{"formula": "orthorhombic Al3AsBP3", "sg": "Pmm2", "case": "+1% biaxial strain in the (001) plane, other dimensions held", "xc": "PET-OMat-S (machine-learned potential)", "elastic strain energy [meV atom⁻¹]": 2.301, "average in-plane stress (tensile positive) [GPa]": 1.907}
{"formula": "tetragonal Al2InN3", "sg": "I-4m2", "case": "-3% uniaxial strain along [110]", "xc": "PET-MAD-S 1.6 (machine-learned potential)", "elastic strain energy [meV atom⁻¹]": 5.271, "uniaxial stress (tension positive) [GPa]": -4.478}
{"formula": "rhombohedral GaInSSe", "sg": "R3m", "case": "-1% biaxial strain in the (0001) plane", "xc": "r2SCAN+D4", "elastic strain energy [meV atom⁻¹]": 1.750, "average in-plane stress (tensile positive) [GPa]": -1.098}
{"formula": "Li4RaSb2", "sg": "R-3m", "case": "+1% biaxial strain in the (0001) plane", "xc": "r2SCAN", "elastic strain energy [meV atom⁻¹]": 1.227, "average in-plane stress (tensile positive) [GPa]": 0.750}
{"formula": "ilmenite cadmium metastannate", "case": "-1.2% biaxial strain in the (10-10) plane", "xc": "PBEsol", "elastic strain energy [meV atom⁻¹]": 2.383, "average in-plane stress (tensile positive) [GPa]": -2.461}
{"formula": "trigonal Al3InP2Sb2", "sg": "P3m1", "case": "+1.5% uniaxial strain along [1-100]", "xc": "PET-MAD-S 1.6 (machine-learned potential)", "elastic strain energy [meV atom⁻¹]": 1.474, "uniaxial stress (tension positive) [GPa]": 1.225}
{"formula": "Cs2AuAs", "sg": "Cmcm", "case": "-1.5% biaxial strain in the (001) plane", "xc": "PBEsol", "elastic strain energy [meV atom⁻¹]": 1.912, "average in-plane stress (tensile positive) [GPa]": -0.597}
{"formula": "tetragonal Au3Cu", "sg": "I4/mmm", "case": "+2.4% biaxial strain in the (100) plane", "xc": "PET-OMAD-S (machine-learned potential)", "elastic strain energy [meV atom⁻¹]": 2.857, "average in-plane stress (tensile positive) [GPa]": 1.040}
{"formula": "monoclinic Br4K2RbTl", "sg": "P2/m", "case": "+1.2% biaxial strain in the (001) plane", "xc": "MACE-MPA-0 (machine-learned potential)", "elastic strain energy [meV atom⁻¹]": 0.471, "average in-plane stress (tensile positive) [GPa]": 0.156}
{"formula": "rhombohedral In6O12W", "sg": "R-3", "case": "+3% biaxial strain in the (0001) plane, other dimensions held", "xc": "PET-OMAD-S+D3(BJ) (machine-learned potential)", "elastic strain energy [meV atom⁻¹]": 22.80, "average in-plane stress (tensile positive) [GPa]": 9.271}
{"formula": "Si5C3Ge2", "sg": "I-4m2", "case": "+1.6% biaxial strain in the (001) plane", "xc": "GFN1-xTB (tight binding)", "elastic strain energy [meV atom⁻¹]": 5.388, "average in-plane stress (tensile positive) [GPa]": 3.690}
{"formula": "tetragonal ordered Mg0.5Hg0.5Se", "sg": "I-42d", "case": "+1% uniaxial strain along [001]", "xc": "r2SCAN", "elastic strain energy [meV atom⁻¹]": 0.232, "uniaxial stress (tension positive) [GPa]": 0.269}
{"formula": "Sr4ZrPb3O12", "sg": "P-1", "case": "+0.8% biaxial strain in the (010) plane", "xc": "r2SCAN+SOC", "elastic strain energy [meV atom⁻¹]": 1.294, "average in-plane stress (tensile positive) [GPa]": 1.771}
{"formula": "rhombohedral Li3NbS3Te", "sg": "R3m", "case": "-1% biaxial strain in the (0001) plane", "xc": "r2SCAN", "elastic strain energy [meV atom⁻¹]": 0.309, "average in-plane stress (tensile positive) [GPa]": -0.168}
{"formula": "α-NaFeO2-type HfN2Sr", "sg": "R-3m", "case": "+2% biaxial strain in the (0001) plane", "xc": "SCAN", "elastic strain energy [meV atom⁻¹]": 13.14, "average in-plane stress (tensile positive) [GPa]": 7.501}
{"formula": "cubic Ag7Ir", "sg": "Fm-3m", "case": "+1.5% biaxial strain in the (001) plane", "xc": "CHGNet 0.3.0 (machine-learned potential)", "elastic strain energy [meV atom⁻¹]": 1.626, "average in-plane stress (tensile positive) [GPa]": 0.981}
{"formula": "tetragonal AgIn3Sb2Te2", "sg": "P-4m2", "case": "+2% biaxial strain in the (001) plane", "xc": "PBEsol", "elastic strain energy [meV atom⁻¹]": 3.796, "average in-plane stress (tensile positive) [GPa]": 0.871}
{"formula": "tetragonal ordered AlAs0.25Sb0.75", "sg": "P-4m2", "case": "-2% uniaxial strain along [100]", "xc": "TPSS", "elastic strain energy [meV atom⁻¹]": 3.077, "uniaxial stress (tension positive) [GPa]": -1.751}
{"formula": "tetragonal Cu2HgPbS4", "sg": "I-42m", "case": "-1% biaxial strain in the (001) plane", "xc": "HSE06", "elastic strain energy [meV atom⁻¹]": 1.046, "average in-plane stress (tensile positive) [GPa]": -0.723}
{"formula": "wurtzite cadmium monoxide", "case": "-1% uniaxial strain along [1-100]", "xc": "SOGGA", "elastic strain energy [meV atom⁻¹]": 0.209, "uniaxial stress (tension positive) [GPa]": -0.399}
{"formula": "rhombohedral ordered InAs0.75Sb0.25", "sg": "R3m", "case": "-1.5% biaxial strain in the (0001) plane", "xc": "GFN1-xTB (tight binding)", "elastic strain energy [meV atom⁻¹]": 3.006, "average in-plane stress (tensile positive) [GPa]": -1.090}
{"formula": "tetradymite (Bi2Te2S)", "sg": "R-3m", "case": "+2.4% shear strain between [11-20] and [0001]", "xc": "r2SCAN+rVV10", "elastic strain energy [meV atom⁻¹]": 0.915, "shear stress τ [GPa]": 0.379}
{"formula": "tetragonal GeP4SnZn2", "sg": "I-4", "case": "+2.4% shear strain between [100] and [001]", "xc": "r2SCAN", "elastic strain energy [meV atom⁻¹]": 2.406, "shear stress τ [GPa]": 1.513}
{"formula": "rhombohedral ordered In0.2Ga0.8P", "sg": "R3m", "case": "+2% uniaxial strain along [0001], other dimensions held", "xc": "GFN1-xTB (tight binding)", "elastic strain energy [meV atom⁻¹]": 3.927, "uniaxial stress (tension positive) [GPa]": 2.673}